First-principles data

r2SCAN predicts that neutral interstitial B in orthorhombic Au3Cu13 [#38] (simulation box of 32 atoms) has a density of states within about 0.4 eV of the Fermi level of 0.283 states/eV per atom.
PBEsol gives a Ge dopant on an As site in cubic neptunium arsenide [#225] (sublattice concentration 1/16) a density of states within about 0.4 eV of the Fermi level of 3.145 states/eV per atom, a spin polarisation near the Fermi level of 90.27 %, a net spin moment of the cell of 59.93 μB and a largest spin moment on one atom of 3.360 μB.
HISS gives rhombohedral TiRu4NiAl2 [#166] a density of states within about 0.4 eV of the Fermi level of 0.370 states/eV per atom.
r2SCAN+rVV10 gives a B dopant on a C site (site 2 of 8) in rhombohedral Nb3Ti5C8 [#160] (12.5% B doping) a density of states within about 0.4 eV of the Fermi level of 0.241 states/eV per atom.